Computed values

* Rb2K2Au4SeS3 [No. 44]: r²SCAN density 5.655 g/cm³, mean distance to the nearest neighbour 2.665 Å, lattice constant a 6.549 Å, lattice constant b 13.39 Å, lattice constant c 8.117 Å, mean distance from Se to its 2 nearest neighbours 2.437 Å
* Ti6In2P [No. 189]: r²SCAN density 5.747 g/cm³, mean distance to the nearest neighbour 2.606 Å, lattice constant a 7.241 Å, lattice constant c 3.486 Å, mean distance from the In site to its 9 nearest neighbours 2.863 Å
* HfVN2 [No. 174]: PBEsol density 10.62 g/cm³, mean distance to the nearest neighbour 2.129 Å, lattice constant a 5.027 Å, lattice constant c 5.520 Å, mean distance from the Hf site to its 6 nearest neighbours 2.218 Å
* chalcopyrite magnesium silicon phosphide: r²SCAN density 2.276 g/cm³, mean distance to the nearest neighbour 2.326 Å, lattice constant a 5.722 Å, lattice constant c 10.19 Å, mean distance from Mg to its 4 nearest neighbours 2.545 Å [experiment: density 2.3 g/cm³ (chalcopyrite, 298 K, X-ray), a = 5.718 Å (chalcopyrite, 298 K)]